- monoclinic zirconium(IV) oxide, pair made of a Si-for-Zr substitution and a Mg-for-Zr substitution, charge -2: DFT-r2SCAN (remark: such values missed their lab check, which had only other elements) initial-state Zr 3d binding-energy shift from the perfect crystal (one atom 3.2 Å from the defect's centre) -0.23 eV, initial-state Zr 3d binding-energy shift from the perfect crystal (one atom 3.8 Å from the defect's centre) -0.61 eV, initial-state Zr 3d binding-energy shift from the perfect crystal (one atom 4.3 Å from the defect's centre) -0.45 eV